Calculated properties

## Ni$_2$PtGa (P4/mmm), (110)-oriented surface
r2SCAN meta-GGA results
work function φ: 4.51 eV